First-principles data

According to rev-vdW-DF2, GeS$_{3}$Sb$_{4}$SnTe$_{5}$ (Cm, monoclinic) has a mean nearest-neighbour (NN) distance of tellurium for a coordination number of 3 of 3.001 angstrom and a mean nearest-neighbour (NN) distance of sulfur for a coordination number of 3 of 2.771 angstrom.
According to rVV10, Ge$_{4}$STe$_{3}$ (Pm, monoclinic) has a mean nearest-neighbour (NN) distance of tellurium for a coordination number of 3 of 2.868 angstrom.
At the PBE+D3(BJ) level, PdS$_{4}$Ta$_{2}$Te$_{2}$ (Cm, monoclinic) shows a mean nearest-neighbour (NN) distance of tellurium for a coordination number of 3 of 2.842 angstrom.
According to PBE+D3(BJ), W3MoSe4Te3S (Pm) has a mean nearest-neighbour (NN) distance of tellurium for a coordination number of 3 of 2.714 angstrom and a mean nearest-neighbour (NN) distance of sulfur for a coordination number of 3 of 2.420 angstrom.
According to DFT (PBEsol), Au2P3TeI2 (Pm) has a mean nearest-neighbour (NN) distance of tellurium for a coordination number of 3 of 2.616 angstrom and a mean nearest-neighbour (NN) distance of phosphorus for a coordination number of 3 of 2.371 angstrom.
According to DFT (PBEsol), Pd$_{4}$S$_{3}$Se$_{4}$Te (P1, triclinic) has a mean nearest-neighbour (NN) distance of tellurium for a coordination number of 3 of 2.562 angstrom.
According to DFT (PBEsol), Ga$_{4}$S$_{3}$Se$_{2}$Te (P1, triclinic) has a mean nearest-neighbour (NN) distance of tellurium for a coordination number of 3 of 2.611 angstrom.
According to PBE+D3(BJ), Bi$_{2}$SSb$_{2}$Se$_{3}$Te$_{2}$ (Cm, monoclinic) has a mean nearest-neighbour (NN) distance of tellurium for a coordination number of 3 of 3.059 angstrom and a mean nearest-neighbour (NN) distance of sulfur for a coordination number of 3 of 2.726 angstrom.
At the r2SCAN+D3(BJ) level, Bi$_{3}$S$_{2}$SbSeTe$_{3}$ (Cm, monoclinic) shows a mean nearest-neighbour (NN) distance of tellurium for a coordination number of 3 of 3.074 angstrom and a mean nearest-neighbour (NN) distance of selenium for a coordination number of 3 of 2.831 angstrom.
According to r2SCAN+D3(BJ), Mo$_{3}$S$_{6}$Te$_{2}$V (Pm, monoclinic) has a mean nearest-neighbour (NN) distance of tellurium for a coordination number of 3 of 2.816 angstrom and a mean nearest-neighbour (NN) distance of sulfur for a coordination number of 3 of 2.392 angstrom.
At the PBE+D3(BJ) level, Bi2Te2Se (P2/m) shows a mean nearest-neighbour (NN) distance of tellurium for a coordination number of 3 of 3.136 angstrom.